Computed values

r2SCAN on HSE06 geometries predicts that F on O's site next to a vacancy of O in ZrSiO4 (space group I41/amd) (charge -2, spin 1/2, about Cs symmetry, nucleus: O with 1 Si at 1.73 Å and 2 Zr at 2.10 to 2.23 Å, 3.89 Å from the atom with the most spin, mean of 2 alike) (remark: in a test radical the isotropic part was over 25% off the all-electron value) has an isotropic ¹⁷O hyperfine constant A_iso of -19.8 MHz and a ¹⁷O anisotropic HFCC A_aniso (A∥ = A_iso + 2A_aniso) of -1.23 MHz.
r2SCAN on HSE06 geometries predicts that the Ga–Cl complex (GaZr–ClO) in monoclinic O2Zr (charge +1, spin 1/2, on the O site with 3 Zr at a mean 2.09 Å, about C1 symmetry, nucleus: O with 3 Zr at 2.10 to 2.18 Å and 1 O at 2.26 Å, 2.26 Å from the atom with the most spin) (remark: this charge is never the stable one; in a test radical the isotropic part was over 25% off the all-electron value) has an isotropic ¹⁷O hyperfine constant A_iso of -63.8 MHz and a ¹⁷O anisotropic HFCC A_aniso (A∥ = A_iso + 2A_aniso) of -51.3 MHz.